Q: What does rev-vdW-DF2 give for the Co(CO) adsorbate on the CoAl(110) slab with mixed Al–Co termination and a pre-existing Al adlayer of 13.2 atoms/nm² (slab cell with a surface area of 0.91 nm²)?
A: The net charge of the adsorbed species by Bader analysis is -2.44 e, the adsorbate-induced work function change is 0.25 eV and the harmonic ν_max of the adsorbate is 1932 1/cm.

Q: What does rev-vdW-DF2 give for CH3 adsorbed on Ir(111) already carrying 9.7 O adatoms per square nanometre (slab cell with a surface area of 1.03 nm²) (remark: the layer rearranges into a higher form than its reference, and a lower one may exist; the search may have missed a lower arrangement of the layer)?
A: The net charge of the adsorbed species by Bader analysis is -0.03 e, the adsorbate-induced work function change is -0.17 eV and the harmonic ν_max of the adsorbate is 3046 1/cm.

Task: estimate the r2SCAN+rVV10 result for NH2 adsorbed on α-cristobalite SiO2(101) with 4.9 NH2 per nm² (coverage 0.61 per nm², intact) (remark: the surface is metastable, as it has a lower form).
Answer: net charge of the adsorbed species by Bader partitioning -0.01 e, E_vac(after adsorption) − E_vac(before adsorption) 0.29 eV and adsorbate magnetic moment, Hirshfeld spin analysis, magnitude 0.97 Bohr magnetons

Task: estimate the r2SCAN+rVV10 result for adsorption system of N2O on hydroxylated HfO2(001) (monoclinic phase), 7.6 bridging OH nm^-2 (non-dissociative adsorption, θ = 0.95 nm⁻²).
Answer: net charge of the adsorbed species by Bader partitioning 0.00 e and E_vac(after adsorption) − E_vac(before adsorption) -0.30 eV

Q: What does r2SCAN+rVV10 give for SiH2Cl2(ads) on a-Ta2O5, OH site density 4.7 /nm² (non-dissociative adsorption, θ = 0.79 nm⁻²) (remark: one small patch, and a learned potential made the glass; the surface is metastable, as it has a lower form; at best metastable, as a reacted form is lower in r2SCAN+rVV10)?
A: The net charge of the adsorbed species by Bader partitioning is 0.05 e and the E_vac(after adsorption) − E_vac(before adsorption) is 1.00 eV.

Q: What does rev-vdW-DF2 give for MoO2Cl2 on Si-terminated tetragonal MoSi2(112) with 7.3 preadsorbed H atoms per nm² (slab cell with a surface area of 1.24 nm²) (remark: the surface itself rearranges; the layer rearranges into a higher form than its reference, and a lower one may exist; an adsorbed state may be short-lived; it may split as it lands)?
A: The net charge of the adsorbed species by Bader analysis is -2.85 e.

Q: What does r2SCAN+rVV10 give for Hf(NMe2)4 adsorbed on hydroxylated monoclinic ZrO2(-111), with 2.3 terminal OH, 2.3 bridging OH and 2.3 H2O per nm² (non-dissociative adsorption, θ = 0.75 nm⁻²) (remark: partly dissociated, with a bond stretched by over 18%; at best metastable, as a reacted form is lower in r2SCAN+rVV10; a bond of the surface opens)?
A: The net charge of the adsorbed species by Bader partitioning is 0.12 e and the E_vac(after adsorption) − E_vac(before adsorption) is -0.21 eV.

Q: What does rev-vdW-DF2 give for Br adatom on Si-precovered (15.7 per nm²), Si-terminated TaSi2(10-12) (slab cell with a surface area of 1.53 nm²) (remark: the surface itself rearranges; the layer rearranges into a lower form than its reference; the layer has a lower arrangement that the search missed; the layer is metastable)?
A: The net charge of the adsorbed species by Bader analysis is -0.64 e, the adsorbate-induced work function change is 0.09 eV and the harmonic ν_max of the adsorbate is 193 1/cm.

Q: What does rev-vdW-DF2 give for SiH3Cl* on Ni/Si-terminated NiSi(111) bearing 1.9 pre-adsorbed 1-dimethylamino-2-propoxide (dmap) ligands per nm² (1.54 nm² cell, dmap: 1-dimethylamino-2-propoxide) (remark: the layer has a lower arrangement that the search missed)?
A: The net charge of the adsorbed species by Bader analysis is -0.30 e, the adsorbate-induced work function change is 0.87 eV and the harmonic ν_max of the adsorbate is 2198 1/cm.

Task: estimate the r2SCAN+rVV10 result for SiMe3Cl adsorbed on fluorinated α-Al2O3(1-102), with 8.2 terminal F and 8.2 bridging F per nm² (non-dissociative adsorption, θ = 0.82 nm⁻²) (remark: the surface is metastable, as it has a lower form; a bond of the surface opens).
Answer: net charge of the adsorbed species by Bader partitioning 0.10 e and E_vac(after adsorption) − E_vac(before adsorption) -2.71 eV

Q: What does rev-vdW-DF2 give for WOCl4 on Si-terminated tetragonal WSi2(112) with 18.5 preadsorbed W atoms per nm² (slab cell with a surface area of 1.24 nm²) (remark: an adsorbed state may be short-lived; it may split as it lands; the layer is metastable)?
A: The net charge of the adsorbed species by Bader analysis is -2.07 e, the adsorbate-induced work function change is 0.49 eV and the harmonic ν_max of the adsorbate is 555 1/cm.

Q: What does rev-vdW-DF2 give for CH2CHCHC on Al-terminated Ni2Al3(10-11)?
A: The net charge of the adsorbed species by Bader analysis is -2.95 e, the work function change upon adsorption at one adsorbate per 1.21 nm² is 0.12 eV and the harmonic ν_max of the adsorbate is 3027 1/cm.

Q: What does r2SCAN+rVV10 give for Si2H6 adsorbed on bare Al(111) (coverage 0.91 per nm², intact) (remark: some Bader basins are ill defined)?
A: The net charge of the adsorbed species by Bader partitioning is -0.06 e.

Q: What does rev-vdW-DF2 give for Cu(hfac) adsorbed on Al/Cu-terminated η2-CuAl(001) (axes b < c < a) (hfac: hexafluoroacetylacetonate)?
A: The net charge of the adsorbed species by Bader analysis is -2.39 e, the work function change upon adsorption at one adsorbate per 1.48 nm² is 0.70 eV and the harmonic ν_max of the adsorbate is 3097 1/cm.

Q: What does rev-vdW-DF2 give for RhCl(CO) adsorbed on (110)-oriented, Al/Rh-terminated RhAl after prior adsorption of 4.0 Cl atoms per nm² (slab cell with a surface area of 1.01 nm²) (remark: the layer rearranges into a higher form than its reference, and a lower one may exist)?
A: The net charge of the adsorbed species by Bader analysis is -1.27 e, the adsorbate-induced work function change is 0.63 eV and the harmonic ν_max of the adsorbate is 1836 1/cm.

Q: What does rev-vdW-DF2 give for C2* on CsCl-structured RuSi(110), Ru/Si-terminated, precovered with 12.3 Si nm⁻² (slab cell with a surface area of 0.97 nm²) (remark: the surface itself rearranges)?
A: The net charge of the adsorbed species by Bader analysis is -2.55 e, the adsorbate-induced work function change is 0.00 eV and the harmonic ν_max of the adsorbate is 1315 1/cm.

Q: What does rev-vdW-DF2 give for (CH3)3CNH2 on Ru(0001) precovered with C5HF6O2 (hfac) at 1.3 per nm² (1.59 nm² cell, hfac: hexafluoroacetylacetonate)?
A: The net charge of the adsorbed species by Bader analysis is 0.27 e, the adsorbate-induced work function change is -0.62 eV and the harmonic ν_max of the adsorbate is 3229 1/cm.

Task: estimate the r2SCAN+rVV10 result for H2 at the CH3-terminated Si(111) surface, one CH3 per topmost Si (non-dissociative adsorption, θ = 0.87 nm⁻²).
Answer: net charge of the adsorbed species by Bader partitioning 0.00 e and E_vac(after adsorption) − E_vac(before adsorption) 0.00 eV

Q: What does rev-vdW-DF2 give for Ta(CH3)(NH)(ads) on nitrogen-terminated ε-TaN(10-11)?
A: The net charge of the adsorbed species by Bader analysis is -0.22 e, the work function change upon adsorption at one adsorbate per 1.12 nm² is -0.17 eV and the harmonic ν_max of the adsorbate is 3332 1/cm.

Task: estimate the r2SCAN+rVV10 result for HfCp(NMe2)3 on bare Rh(111) (non-dissociative adsorption, θ = 1.01 nm⁻²) (remark: partly dissociated, with a bond stretched by over 18%).
Answer: net charge of the adsorbed species by Bader partitioning 0.14 e

Task: estimate the rev-vdW-DF2 result for atomic H adsorbed on Si-terminated C54-TiSi2(111) precovered with 13.9 H per nm² (slab cell with a surface area of 1.36 nm²) (remark: the surface itself rearranges; may include a further rebuilding of the surface).
Answer: net charge of the adsorbed species by Bader analysis -0.63 e, adsorbate-induced work function change -0.05 eV and harmonic ν_max of the adsorbate 1498 1/cm

Q: What does rev-vdW-DF2 give for additional H atom adsorbed on the Al-terminated (100) surface of RuAl carrying 16.7 preadsorbed H per nm² (slab cell with a surface area of 1.07 nm²) (remark: the layer rearranges into a higher form than its reference, and a lower one may exist)?
A: The net charge of the adsorbed species by Bader analysis is -0.72 e, the adsorbate-induced work function change is -0.06 eV and the harmonic ν_max of the adsorbate is 1781 1/cm.

Task: estimate the rev-vdW-DF2 result for atomic N coadsorbed with Cp on Mo(110) (Cp preadsorbed at 2.3 per nm²) (slab cell with a surface area of 1.75 nm²).
Answer: net charge of the adsorbed species by Bader analysis -1.23 e, adsorbate-induced work function change 0.15 eV and harmonic ν_max of the adsorbate 566 1/cm

Q: What does rev-vdW-DF2 give for SiH2Cl2 adsorbate on RhSi(011) in the MnP structure type (axis setting b < a < c), Si-terminated and precovered with 8.8 Cl atoms per nm² (slab cell with a surface area of 1.58 nm²)?
A: The net charge of the adsorbed species by Bader analysis is 0.01 e, the adsorbate-induced work function change is 0.15 eV and the harmonic ν_max of the adsorbate is 2221 1/cm.

Task: estimate the rev-vdW-DF2 result for SiH3SiH2SiH2 on the Co/Si-terminated CoSi(100) surface at an initial Si adatom coverage of 13.7 nm⁻² (slab cell with a surface area of 1.17 nm²).
Answer: net charge of the adsorbed species by Bader analysis 0.03 e, adsorbate-induced work function change -0.02 eV and harmonic ν_max of the adsorbate 2144 1/cm

Q: What does rev-vdW-DF2 give for CF2C(O)CHC(CF3)O adsorbed on Al/Cu-terminated θ-CuAl2 (101) slab?
A: The net charge of the adsorbed species by Bader analysis is -1.83 e, the work function change upon adsorption at one adsorbate per 1.88 nm² is 0.08 eV and the harmonic ν_max of the adsorbate is 3136 1/cm.

Q: What does rev-vdW-DF2 give for SiHI2 on Si-precovered (8.9 nm⁻²), Si-terminated Mo3Si(110) (slab cell with a surface area of 1.35 nm²) (remark: an adsorbed state may be short-lived)?
A: The net charge of the adsorbed species by Bader analysis is -0.38 e, the adsorbate-induced work function change is 0.15 eV and the harmonic ν_max of the adsorbate is 1405 1/cm.

Q: What does r2SCAN+rVV10 give for MeOH adsorbed on InP(100)-(2×2), ending in P dimers with one H each (non-dissociative adsorption, θ = 0.72 nm⁻²)?
A: The net charge of the adsorbed species by Bader partitioning is -0.02 e and the E_vac(after adsorption) − E_vac(before adsorption) is -0.36 eV.

Q: What does rev-vdW-DF2 give for SiH2I2 on Si-precovered (13.7 nm⁻²), Si-terminated NbSi2(10-12) (slab cell with a surface area of 1.53 nm²) (remark: the layer has a lower arrangement that the search missed)?
A: The net charge of the adsorbed species by Bader analysis is -0.01 e, the adsorbate-induced work function change is -0.10 eV and the harmonic ν_max of the adsorbate is 2187 1/cm.

Task: estimate the r2SCAN+rVV10 result for AsH3 on a hydroxylated hexagonal La2O3(0001) slab with 10.0 surface OH per nm² (non-dissociative adsorption, θ = 0.83 nm⁻²) (remark: one of several forms of this termination; the surface is metastable, as it has a lower form; a bond of the surface opens).
Answer: net charge of the adsorbed species by Bader partitioning 0.00 e and E_vac(after adsorption) − E_vac(before adsorption) 0.20 eV

Task: estimate the r2SCAN+rVV10 result for SiH2(NHtBu)2 adsorbed on bare Ta(110) (non-dissociative adsorption, θ = 0.81 nm⁻²) (remark: at best metastable, as a reacted form is lower in r2SCAN+rVV10).
Answer: net charge of the adsorbed species by Bader partitioning -0.96 e and work function shift upon adsorption -1.57 eV

Task: estimate the r2SCAN+rVV10 result for WF6 on SH/H-terminated Ge(100)-(2×1), one of each per dimer, with the SH groups all on one side of the dimer row (non-dissociative adsorption, θ = 0.78 nm⁻²) (remark: the gap nearly closes, so it's sensitive to the cell and method).
Answer: net charge of the adsorbed species by Bader partitioning -0.08 e and E_vac(after adsorption) − E_vac(before adsorption) 0.00 eV